[rev-vdW-DF2] Mo(110) with adsorbed Mo(C2H5)Cl3 (remark: a bond is so stretched that an adsorbate may be little more than its pieces): shortest bond from adsorbate Mo to surface Mo = 2.54 Å, shortest bond from adsorbate C to surface Mo = 2.39 Å, shortest bond from adsorbate H to surface Mo = 2.00 Å, shortest bond from adsorbate Cl to surface Mo = 2.51 Å, Mo-C bond length within the adsorbate = 2.18 Å, C-H bond length within the adsorbate = 1.18 Å